Simulation summary

compound	case	theory	remark	(+2/0) charge transition level above the VBM of amorphous ZrO₂ [eV]
interstitial O near the interface of amorphous ZrO2 on amorphous Al2O3	4.3 Å into the amorphous ZrO2 from interface 1, bonded to 1 O + 2 Zr at charge +2, bonded to 3 Zr at charge -2	HISS	one site in one model; includes a wider rearrangement of the stack; the defect moves or rebonds away from this site; its depth differs with its charge; the same calculation in HSE06 missed its lab check	1.53